Task: estimate the DFT (PBEsol) result for Al₂LuYO₆ (No. 155) (remark: doubtful: the cell and its end members may not have kept one structure).
Answer: mixing enthalpy with respect to R3̄c YAlO₃ and R3̄c LuAlO₃ 2.295 meV atom⁻¹